{"compound": "Bi2Te3", "space_group": "R3m, no. 160", "system": "isolated sheet, 2 ML", "method": "HSE06+D3", "electron affinity [eV]": 4.4, "observed": "Bi2Te3 (R-3m): electron affinity = 5.2 eV"}
{"compound": "RaWF6(11-20) surface", "space_group": "R-3m, no. 166", "system": "film 11.4 angstroms in thickness", "method": "r2SCAN+SOC", "electron affinity [eV]": 3.6}
{"compound": "SnGeS2Se2", "space_group": "P21/m", "system": "sheet, 4 layers", "method": "rev-vdW-DF2", "electron affinity [eV]": 5.5}
{"compound": "Hf2TiS2Se4", "space_group": "C2/m, no. 12", "system": "isolated sheet, 1 monolayer", "method": "HSE06+D3", "electron affinity [eV]": 5.1}
{"compound": "NaGeP(11-20) surface", "space_group": "P63mc, no. 186", "system": "film 7.2 angstroms in thickness", "method": "r²SCAN", "electron affinity [eV]": 3.1}
{"compound": "Ge5SSe3Te(11-20) surface", "space_group": "R3m, no. 160", "system": "film 5.9 angstroms in thickness", "method": "HISS", "electron affinity [eV]": 4.1}
{"compound": "Mg2CdZn2S5(100) surface", "space_group": "I-4m2, no. 119", "system": "film 7.8 angstroms in thickness", "method": "N12", "electron affinity [eV]": 3.4}
{"compound": "Ag2GeS2Se(100) surface", "space_group": "Cmc21, no. 36", "system": "film 17.7 angstroms in thickness", "method": "N12", "electron affinity [eV]": 4.4}
{"compound": "Pb7Se6Te(100) surface", "space_group": "C2/m, no. 12", "system": "film 13.6 angstroms in thickness", "method": "r²SCAN", "electron affinity [eV]": 3.4}
{"compound": "TiSn3S8", "space_group": "P2/m", "system": "sheet, 2 layers", "method": "N12-SX", "electron affinity [eV]": 5.6}
{"compound": "Ba2MgAsSb", "system": "(100)-cut slab, with a thickness of about 10 Å, orientation given in the ordered crystal's own axes", "method": "PBEsol", "electron affinity [eV]": 2.8}
{"compound": "InGa2Al2N5(110) surface", "space_group": "I4mm, no. 107", "system": "film 6.4 angstroms in thickness", "method": "r²SCAN", "electron affinity [eV]": 3.9}